Relaxed structures from a DFT study of these cases:
- a regular Si-Si bond with added H and Cl near the interface of SiO2 on Si0.75Ge0.25(001) strained to Si
- a regular Si-Si bond near the interface of SiO2 on Si0.75Ge0.25(001) strained to Si

They can include metastable forms and reference structures, such as a clean host or a free molecule. Learned potentials proposed many of the starting structures, and made any amorphous part.

A periodic cell (ClGe20H7O69Si113), relaxed in r2SCAN:
210
Lattice="10.8886 0 0 0 10.8886 0 0.5327 0.1803 30.2467" pbc="T T T"
O 2.821 8.201 0.145
O 8.335 2.715 0.248
Si 1.66 7.109 0.586
Si 3.941 9.325 0.617
Si 1.288 1.303 0.712
Si 4.427 4.113 0.65
Si 7.466 7.385 0.747
Si 9.153 9.111 0.74
Si 7.261 1.572 0.769
Si 9.447 3.79 0.83
Si 2.822 5.419 1.83
Si 5.592 8.21 1.925
Si 2.836 0.048 1.955
Si 8.332 5.534 1.959
Si 0.108 8.211 1.96
Si 5.703 2.773 2.065
Si 8.307 10.854 2.09
Si 0.058 2.629 2.174
Si 4.218 6.779 3.238
Si 4.228 1.402 3.315
Si 1.517 4.082 3.31
Si 1.488 9.559 3.328
Si 7.021 4.158 3.393
Si 9.715 6.811 3.365
Si 6.865 9.553 3.394
Si 9.631 1.285 3.506
Si 2.888 8.175 4.633
Si 2.892 2.762 4.693
Ge 0.156 5.417 4.749
Ge 5.548 5.453 4.723
Si 8.311 8.19 4.696
Si 8.332 2.76 4.767
Ge 0.147 10.829 4.819
Ge 5.524 10.911 4.776
Ge 1.541 1.397 6.133
Si 4.211 4.078 6.131
Ge 1.557 6.838 6.111
Ge 6.958 6.838 6.125
Si 4.173 9.496 6.122
Ge 6.952 1.41 6.155
Si 9.682 4.06 6.164
Si 9.636 9.485 6.162
Si 0.147 2.724 7.537
Si 5.569 2.758 7.523
Si 2.893 5.444 7.513
Si 8.318 5.429 7.499
Si 0.136 8.162 7.503
Si 5.561 8.189 7.508
Si 2.864 10.869 7.508
Si 8.324 10.889 7.517
Si 4.213 1.372 8.837
Si 9.665 6.803 8.843
Si 9.666 1.368 8.899
Si 1.535 4.071 8.862
Si 6.968 4.078 8.877
Si 4.224 6.819 8.89
Si 1.501 9.51 8.867
Si 6.955 9.528 8.852
Si 2.905 2.731 10.225
Ge 11.022 5.424 10.216
Si 8.314 8.16 10.2
Ge 5.571 10.898 10.214
Si 8.322 2.744 10.268
Ge 5.598 5.435 10.272
Si 2.866 8.185 10.253
Ge 11.017 10.847 10.279
Ge 1.573 1.359 11.641
Si 9.673 4.103 11.645
Si 4.237 9.535 11.615
Si 9.618 9.458 11.635
Ge 6.926 1.385 11.668
Si 4.232 4.054 11.651
Ge 1.504 6.793 11.657
Ge 6.999 6.83 11.685
Si 11.07 2.762 12.946
Si 2.917 5.422 13.015
Si 10.948 8.109 13.03
Si 5.58 8.218 13.003
Si 8.256 10.805 12.982
Si 2.959 10.879 13.037
Si 5.567 2.762 13.094
Si 8.375 5.455 13.086
Si 9.644 1.373 14.145
Si 1.55 9.436 14.232
Si 1.562 4.051 14.349
Si 4.248 6.852 14.345
Si 6.982 4.125 14.424
Si 4.257 1.367 14.486
Si 6.911 9.498 14.451
Si 9.649 6.807 14.568
Si 10.877 10.705 15.319
Si 8.363 2.654 15.621
H 9.858 9.658 15.632
Si 2.779 8.088 15.705
Si 2.973 2.827 15.819
Ge 11.102 5.355 15.815
Ge 5.687 5.614 15.773
Si 8.121 8.096 15.923
Ge 5.608 10.878 15.914
O 0.483 0.37 16.759
Si 10.057 3.548 16.93
Si 4.186 4.404 17.009
Si 3.897 9.602 17.036
Si 7.372 1.152 17.104
O 2.186 2.223 17.15
Si 1.835 6.449 17.165
O 8.609 0.113 17.491
Si 0.646 1.815 17.464
Ge 6.699 7.032 17.525
O 3.042 5.432 17.598
Si 8.979 9.412 17.607
H 2.945 10.571 17.636
O 10.435 8.816 18.06
O 5.032 3.792 18.26
H 9.601 3.934 18.277
O 6.905 1.934 18.458
O 1.206 6.938 18.588
Si 5.141 8.569 18.658
O 0.391 1.519 19.011
Si 6.322 3.304 19.104
O 9.555 6.386 19.062
Si 10.7 7.565 19.113
O 7.516 4.409 19.172
Si 7.977 5.979 19.35
Cl 8.093 9.031 19.486
O 5.48 9.96 19.498
O 4.621 7.519 19.809
Si 10.868 1.257 20.526
O 5.78 3 20.584
O 10.92 8.132 20.611
O 9.257 1.113 20.748
O 7.786 6.272 20.954
O 0.634 10.726 20.977
Si 5.482 10.393 21.065
O 4.528 0.776 21.295
O 0.538 2.522 21.328
O 3.193 2.992 21.283
Si 4.505 7.614 21.428
Si 4.651 2.366 21.55
Si 10.875 9.393 21.631
O 6.96 10.803 21.568
O 1.504 4.907 21.843
O 2.99 7.2 21.806
Si 8.506 0.214 21.883
O 4.879 9.127 21.888
Si 1.766 3.297 22.01
O 9.339 9.72 22.055
O 5.528 6.606 22.16
Si 7.045 6.098 22.387
Si 2.304 6.03 22.683
O 7.052 4.549 22.882
O 0.816 9.057 22.966
O 5.176 2.655 23.057
O 8.604 1.029 23.266
O 3.5 5.232 23.422
O 1.736 2.758 23.527
O 7.715 6.991 23.566
O 1.367 6.663 23.831
Si 6.23 3.566 23.882
H 2.249 3.203 24.209
Si 0.67 8.064 24.226
O 10.017 7.771 24.518
Si 8.057 1.243 24.757
O 7.176 2.599 24.762
O 5.429 4.488 24.949
Si 8.569 7.237 24.921
Si 3.967 5.156 24.955
O 7.169 10.829 25.182
O 1.346 8.713 25.523
O 2.844 4.195 25.631
O 4.021 6.624 25.603
O 9.335 1.459 25.727
O 8.703 5.828 25.728
O 7.926 8.373 25.891
O 5.418 8.87 25.998
H 2.856 10.652 26.119
Si 6.876 9.574 26.172
O 0.765 2.72 26.421
Si 4.523 7.705 26.7
Si 2.146 9.5 26.683
Si 10.151 2.261 26.865
Si 2.048 3.577 26.894
O 9.338 3.63 27.199
Si 8.953 5.208 27.204
O 3.224 8.445 27.322
O 3.099 2.611 27.649
O 5.257 4.178 27.674
O 6.953 10.193 27.675
O 1.637 4.82 27.829
O 5.378 6.864 27.803
O 1.093 10.024 27.795
O 10.171 6.047 27.905
O 5.388 1.466 27.964
O 7.586 5.384 28.043
O 10.317 1.222 28.105
Si 4.572 2.826 28.275
Si 6.008 5.467 28.341
Si 6.163 0.251 28.723
Si 0.566 5.563 28.778
Si 11.005 10.814 28.807
O 9.912 9.772 29.41
O 1.355 6.772 29.506
O 5.098 10.214 29.523
H 7.724 7.327 29.558
O 7.219 0.953 29.715
O 10.907 4.481 29.837
O 4.457 3.104 29.868
H 2.354 2.431 29.98
O 5.782 5.372 29.951
O 0.93 0.394 30.119

A periodic cell (ClGe20H7O69Si113), relaxed in r2SCAN:
210
Lattice="10.8886 0 0 0 10.8886 0 0.5327 0.1803 30.2467" pbc="T T T"
O 2.815 8.189 0.147
O 8.333 2.7 0.248
Si 1.657 7.097 0.594
Si 3.936 9.313 0.617
Si 1.27 1.276 0.709
Si 4.402 4.119 0.651
Si 7.451 7.364 0.742
Si 9.135 9.093 0.729
Si 7.248 1.564 0.761
Si 9.448 3.767 0.837
Si 2.808 5.412 1.846
Si 5.58 8.192 1.924
Si 2.822 0.029 1.955
Si 8.321 5.513 1.952
Si 0.089 8.195 1.954
Si 5.682 2.761 2.051
Si 8.287 10.836 2.082
Si 0.051 2.603 2.182
Si 4.206 6.767 3.245
Si 4.213 1.388 3.312
Si 1.504 4.063 3.316
Si 1.47 9.54 3.326
Si 7.006 4.137 3.385
Si 9.699 6.79 3.362
Si 6.85 9.533 3.393
Si 9.615 1.258 3.504
Si 2.868 8.156 4.635
Si 2.877 2.742 4.697
Ge 0.136 5.396 4.75
Ge 5.534 5.429 4.719
Si 8.289 8.163 4.694
Si 8.313 2.735 4.762
Ge 0.125 10.802 4.823
Ge 5.505 10.89 4.773
Ge 1.521 1.373 6.132
Si 4.199 4.06 6.132
Ge 1.537 6.817 6.111
Ge 6.937 6.809 6.129
Si 4.151 9.476 6.121
Ge 6.934 1.385 6.154
Si 9.662 4.033 6.162
Si 9.609 9.453 6.16
Si 5.552 2.734 7.522
Si 11.013 2.697 7.539
Si 2.874 5.424 7.512
Si 8.295 5.393 7.5
Si 10.996 8.133 7.503
Si 5.532 8.161 7.507
Si 2.84 10.845 7.511
Si 8.296 10.854 7.517
Si 4.192 1.353 8.834
Si 9.641 6.765 8.841
Si 9.644 1.326 8.894
Si 1.522 4.045 8.857
Si 6.954 4.038 8.89
Si 4.192 6.803 8.9
Si 1.463 9.491 8.863
Si 6.919 9.495 8.855
Si 2.883 2.702 10.227
Ge 11.001 5.383 10.211
Si 8.291 8.128 10.191
Ge 5.535 10.872 10.216
Si 8.302 2.675 10.277
Ge 5.576 5.406 10.264
Si 2.812 8.171 10.255
Ge 10.995 10.827 10.296
Si 4.218 4.021 11.644
Si 9.689 4.015 11.63
Si 9.586 9.427 11.632
Si 4.15 9.555 11.614
Ge 1.551 1.347 11.663
Ge 6.906 1.313 11.692
Ge 1.451 6.773 11.658
Ge 6.981 6.796 11.673
Si 5.509 8.212 12.918
Si 11.066 2.712 13.02
Si 2.872 5.389 12.976
Si 8.368 5.351 13.016
Si 10.87 8.066 13.046
Si 8.227 10.72 13.028
Si 5.54 2.703 13.087
Si 2.892 10.886 13.112
Si 9.629 1.274 14.203
Si 4.217 6.822 14.244
Si 1.437 9.408 14.268
Si 6.99 4.041 14.372
Si 1.588 4.058 14.395
Si 6.814 9.402 14.439
Si 9.582 6.69 14.528
Si 4.23 1.403 14.562
Si 11.031 10.85 15.512
Ge 5.94 5.825 15.564
Si 2.814 8.112 15.632
Si 8.409 2.639 15.655
Si 7.69 7.589 15.747
Ge 11.146 5.413 15.841
Si 3.153 3.061 15.92
Ge 5.635 10.893 15.917
H 8.911 9.006 16.111
O 1.2 0.984 16.234
Si 10.118 3.603 16.95
Si 4.44 4.721 17.019
Si 3.929 9.602 16.997
Si 9.647 9.886 17.069
Si 7.39 1.16 17.15
Si 1.912 6.57 17.155
Si 0.921 2.068 17.414
O 2.413 2.738 17.41
O 3.226 5.68 17.58
H 2.943 10.522 17.625
O 8.525 10.946 17.633
Ge 7.115 7.53 18.107
O 10.347 8.869 18.117
H 9.664 3.944 18.308
O 5.229 4.079 18.287
O 6.903 2.019 18.451
O 1.276 7.104 18.556
O 0.447 1.255 18.743
Si 5.133 8.703 18.724
Si 6.44 3.419 19.129
O 7.693 4.453 19.228
O 9.742 6.385 19.209
Si 10.762 7.67 19.15
O 5.479 10.127 19.475
Si 8.186 5.978 19.568
Cl 8.036 8.852 19.764
O 4.55 7.685 19.86
Si 11.005 1.341 20.332
O 5.883 3.1 20.602
O 11.047 8.302 20.612
O 9.41 1.297 20.692
O 0.742 2.74 20.821
Si 5.596 10.535 21.043
O 0.768 10.896 20.999
O 3.314 3.144 21.228
O 8.04 6.139 21.177
O 4.585 0.874 21.303
O 7.069 0.168 21.442
Si 4.732 2.462 21.541
Si 4.625 7.752 21.479
O 1.642 5.11 21.644
Si 10.973 9.562 21.632
Si 8.61 0.419 21.818
Si 1.823 3.484 21.76
O 5.114 9.242 21.911
O 3.123 7.41 21.963
O 9.434 9.923 22.004
O 5.647 6.657 22.083
Si 7.113 6.114 22.498
Si 2.367 6.159 22.644
O 7.062 4.589 23.041
O 0.842 9.186 23
O 5.194 2.704 23.072
O 8.621 1.189 23.235
O 1.528 2.919 23.243
O 3.501 5.29 23.406
O 1.333 6.72 23.744
O 7.685 7.057 23.683
H 1.983 3.291 24.007
Si 6.207 3.58 23.971
Si 0.681 8.126 24.206
O 10.027 7.843 24.512
Si 8.054 1.259 24.74
O 7.125 2.581 24.847
O 5.355 4.475 25.015
Si 3.906 5.167 24.955
Si 8.61 7.284 24.989
O 7.211 10.794 25.104
O 1.386 8.701 25.523
O 2.745 4.205 25.559
O 3.965 6.626 25.629
O 9.316 1.447 25.735
O 8.771 5.861 25.763
O 5.455 8.837 25.947
O 7.986 8.403 25.987
H 2.83 10.692 26.114
Si 6.891 9.585 26.15
O 0.739 2.693 26.382
Si 4.531 7.715 26.688
Si 2.155 9.521 26.682
Si 10.135 2.25 26.867
Si 2.005 3.578 26.85
O 9.344 3.631 27.211
Si 8.954 5.209 27.233
O 3.266 8.504 27.322
O 3.072 2.634 27.608
O 6.91 10.25 27.631
O 5.222 4.193 27.683
O 1.586 4.812 27.792
O 5.379 6.875 27.797
O 1.088 10.018 27.793
O 5.336 1.482 27.985
O 7.562 5.366 28.03
O 10.139 6.047 27.984
O 10.314 1.216 28.109
Si 4.525 2.847 28.276
Si 5.99 5.473 28.343
Si 6.132 0.269 28.717
Si 0.562 5.543 28.798
Si 10.991 10.797 28.807
O 9.892 9.752 29.397
O 1.377 6.744 29.508
O 5.098 10.206 29.526
H 7.703 7.311 29.554
O 7.205 0.961 29.697
O 4.391 3.132 29.866
O 10.938 4.448 29.861
H 2.323 2.387 29.955
O 5.764 5.377 29.953
O 0.901 0.361 30.133

A periodic cell (ClGe20H7O69Si113), relaxed in HSE06:
210
Lattice="10.8886 0 0 0 10.8886 0 0.5327 0.1803 30.2467" pbc="T T T"
O 2.83 8.2 0.171
O 8.334 2.723 0.275
Si 1.67 7.108 0.604
Si 3.947 9.325 0.64
Si 1.294 1.295 0.719
Si 4.434 4.129 0.656
Si 7.262 1.577 0.782
Si 7.476 7.39 0.775
Si 9.164 9.119 0.758
Si 9.448 3.793 0.852
Si 2.835 5.428 1.848
Si 5.599 8.213 1.943
Si 2.833 0.041 1.972
Si 8.335 5.536 1.982
Si 0.113 8.211 1.972
Si 5.7 2.777 2.07
Si 8.309 10.86 2.102
Si 0.065 2.624 2.179
Si 4.226 1.406 3.32
Si 1.525 4.081 3.313
Si 4.223 6.785 3.253
Si 1.49 9.556 3.342
Si 7.02 4.158 3.402
Si 9.719 6.815 3.377
Si 6.871 9.556 3.404
Si 9.634 1.289 3.514
Si 2.893 8.177 4.644
Si 2.895 2.766 4.698
Ge 5.55 5.454 4.733
Si 8.316 8.195 4.702
Si 8.334 2.764 4.771
Ge 0.163 5.417 4.752
Ge 0.147 10.83 4.826
Ge 5.525 10.916 4.779
Ge 1.542 1.401 6.136
Si 4.211 4.08 6.137
Ge 1.56 6.839 6.117
Ge 6.962 6.842 6.13
Si 4.175 9.5 6.127
Ge 6.954 1.414 6.159
Si 9.684 4.063 6.166
Si 9.635 9.487 6.169
Si 0.147 2.729 7.538
Si 5.57 2.762 7.524
Si 2.895 5.447 7.517
Si 8.322 5.431 7.499
Si 0.137 8.165 7.504
Si 5.562 8.194 7.51
Si 2.866 10.872 7.51
Si 8.325 10.893 7.52
Si 4.213 1.377 8.834
Si 9.665 6.807 8.84
Si 9.665 1.374 8.896
Si 1.535 4.074 8.861
Si 6.971 4.082 8.874
Si 4.223 6.826 8.888
Si 1.502 9.513 8.864
Si 6.956 9.531 8.851
Si 2.905 2.735 10.219
Ge 11.023 5.43 10.213
Si 2.865 8.19 10.249
Si 8.316 8.163 10.194
Ge 5.571 10.903 10.21
Si 8.322 2.748 10.263
Ge 5.599 5.439 10.265
Ge 11.016 10.851 10.272
Ge 1.573 1.362 11.632
Si 4.231 4.058 11.641
Si 9.67 4.109 11.638
Si 4.234 9.54 11.609
Si 9.618 9.461 11.626
Ge 6.926 1.391 11.663
Ge 1.503 6.801 11.655
Ge 6.998 6.835 11.678
Si 11.07 2.768 12.933
Si 2.92 5.425 13.004
Si 10.947 8.121 13.025
Si 5.577 8.224 12.991
Si 8.258 10.807 12.971
Si 2.957 10.884 13.03
Si 5.564 2.769 13.083
Si 8.372 5.459 13.077
Si 9.647 1.377 14.127
Si 1.55 9.445 14.229
Si 1.562 4.056 14.332
Si 4.248 6.857 14.33
Si 6.979 4.128 14.411
Si 6.908 9.504 14.435
Si 4.252 1.376 14.471
Si 9.642 6.817 14.551
Si 10.867 10.708 15.31
Si 8.36 2.651 15.596
H 9.843 9.655 15.587
Si 2.782 8.089 15.689
Si 2.963 2.83 15.806
Ge 11.097 5.361 15.786
Ge 5.683 5.618 15.762
Si 8.111 8.1 15.902
Ge 5.598 10.88 15.893
O 0.445 0.37 16.759
Si 10.048 3.554 16.898
Si 4.171 4.412 16.995
Si 3.897 9.6 17.026
Si 7.358 1.157 17.08
O 2.167 2.207 17.117
Si 1.824 6.455 17.141
Si 0.628 1.818 17.446
O 8.576 0.107 17.48
Ge 6.696 7.036 17.516
O 3.027 5.439 17.576
Si 8.954 9.412 17.592
H 2.939 10.567 17.616
O 10.408 8.817 18.041
O 5.024 3.814 18.246
H 9.582 3.954 18.237
O 6.89 1.959 18.418
O 1.189 6.951 18.555
Si 5.144 8.574 18.652
O 0.368 1.551 18.996
Si 6.313 3.32 19.082
O 9.551 6.391 19.062
Si 10.688 7.575 19.093
O 7.508 4.42 19.159
Si 7.974 5.986 19.347
Cl 8.074 9.011 19.462
O 5.479 9.967 19.484
O 4.637 7.53 19.811
Si 10.866 1.283 20.514
O 5.772 3.007 20.558
O 10.926 8.156 20.58
O 9.259 1.143 20.758
O 7.785 6.266 20.951
Si 5.484 10.406 21.047
O 0.63 10.75 20.955
O 4.53 0.787 21.273
O 0.546 2.545 21.311
O 3.193 3.002 21.277
Si 4.519 7.633 21.427
Si 4.651 2.374 21.529
O 6.964 10.818 21.542
Si 10.874 9.414 21.6
O 1.516 4.924 21.842
O 3.009 7.21 21.802
Si 8.506 0.224 21.872
O 4.882 9.148 21.877
Si 1.77 3.313 22.002
O 9.337 9.73 22.014
O 5.549 6.644 22.171
Si 7.057 6.111 22.391
Si 2.31 6.051 22.679
O 7.038 4.566 22.89
O 0.804 9.079 22.939
O 5.182 2.658 23.031
O 8.599 1.003 23.272
O 3.496 5.254 23.43
O 1.734 2.771 23.514
O 7.751 6.99 23.566
O 1.366 6.696 23.81
Si 6.22 3.566 23.871
H 2.217 3.226 24.208
Si 0.676 8.098 24.208
O 10.031 7.806 24.534
O 7.172 2.598 24.738
Si 8.053 1.246 24.756
O 5.405 4.459 24.947
Si 8.588 7.256 24.926
Si 3.959 5.156 24.959
O 7.164 10.844 25.205
O 1.375 8.759 25.483
O 2.821 4.213 25.631
O 4.04 6.617 25.613
O 9.331 1.481 25.72
O 8.732 5.856 25.743
O 7.926 8.391 25.883
O 5.422 8.869 26.012
Si 6.874 9.583 26.183
H 2.872 10.677 26.156
O 0.767 2.72 26.429
Si 4.525 7.703 26.706
Si 2.151 9.513 26.678
Si 10.15 2.268 26.863
Si 2.045 3.584 26.899
O 9.348 3.642 27.198
Si 8.966 5.221 27.213
O 3.218 8.443 27.309
O 3.11 2.631 27.647
O 5.279 4.178 27.685
O 6.94 10.198 27.687
O 1.629 4.812 27.846
O 5.373 6.864 27.814
O 1.079 10.012 27.783
O 10.178 6.049 27.93
O 5.381 1.472 27.996
O 7.592 5.4 28.039
O 10.312 1.214 28.09
Si 4.575 2.84 28.286
Si 6.018 5.473 28.348
Si 6.162 0.257 28.743
Si 0.57 5.561 28.801
Si 11.007 10.813 28.8
O 9.923 9.778 29.429
O 1.372 6.759 29.529
H 7.738 7.324 29.589
O 5.11 10.221 29.555
O 7.223 0.96 29.728
O 4.445 3.135 29.873
O 10.906 4.491 29.864
H 2.393 2.424 30.01
O 5.796 5.378 29.957
O 0.946 0.407 30.095
